Computed values

yttrium indate (YInO3) (P6_3cm), Mg atom occupying an Y lattice site, 2a site at x = 0, y = 0, z = 0, growth conditions giving the lowest defect formation energy by r²SCAN with HSE06 band edges -> formation energy for EF in the middle of the band gap 2.09 eV
SrMgP3O2N5 (P2_1/c), C atom occupying a N lattice site, atomic position 4e: 0.32, 0.02, 0.7 by r²SCAN with HSE06 band edges -> number of unpaired electrons in the +1 charge state 0.00, number of unpaired electrons in the 0 charge state 1, number of unpaired electrons in the -1 charge state 0.00
Ba2CaTe3 (P-3m1), Ca vacancy by r²SCAN+rVV10 with HSE06 band edges -> number of unpaired electrons in the +2 charge state 0.00, number of unpaired electrons in the -1 charge state 1, number of unpaired electrons in the -2 charge state 0.00
YDS (Y2Si2O7) (P2_1/m), Zr atom occupying an Y lattice site by r²SCAN with HSE06 band edges (remark: further charges may be stable) -> E_ZPL (hole capture, initial charge 0) 5.31 eV, lattice relaxation energy for hole capture by the 0 charge state 1.05 eV, average phonon energy for hole capture in charge state 0 79 meV, lower-bound Huang-Rhys factor for capture of a hole by the defect with charge 0 13.3, classical barrier for nonradiative hole capture in charge state 0 4.30 eV, photoluminescence peak energy for radiative recombination of a valence-band hole with the defect in charge state 0 4.25 eV
KCu4AsS4 (P2_1), Ba atom occupying a K lattice site by r²SCAN with HSE06 band edges (remark: further charges may be stable) -> trap level Et − Ev (+1/-1) 1.69 eV, trap depth Ec − Et (+1/-1) 0.55 eV
indium(III) phosphide (InP), C atom occupying a P lattice site complexed with a C atom occupying a P lattice site by HSE (remark: the host may rearrange around C_P–C_P(0)) -> binding energy of the complex (energy released on pairing) for neutral pair from neutral constituents 1.19 eV
Ag2CdSnS4 (I-42m) by r²SCAN+rVV10 -> Sn–S nearest-neighbor distance 2.42 Å, Ag–S nearest-neighbor distance 2.53 Å, Cd–S nearest-neighbor distance 2.55 Å
In2Sn3S7 (102) (P2_1/m), top layer S, then S and InSnS2, from the bulk band edges by HSE -> CBM depth below vacuum 4.46 eV
CuZn3InS5 (P1), Li atom occupying a Zn lattice site, Wyckoff position 1a (0.99, 0.4, 0.79) by r²SCAN with HSE06 band edges -> trap level Et − Ev (0/-1) 0.14 eV, trap depth Ec − Et (0/-1) 2.04 eV
Nb3Zn3N (Fd-3m), neutral N vacancy, at the N-rich extreme by r²SCAN -> E_form 3.64 eV
AgHg2GaS4 (I-42m), Hg-on-Ag antisite defect, defect formation energy minimized over growth conditions by r²SCAN with HSE06 band edges -> formation energy for EF in the middle of the band gap -0.36 eV
CsCO2N6 (010) (P2_1/c), top layer O, then CsN by r²SCAN -> mean of the two principal surface stresses (tension positive) 0.1 N/m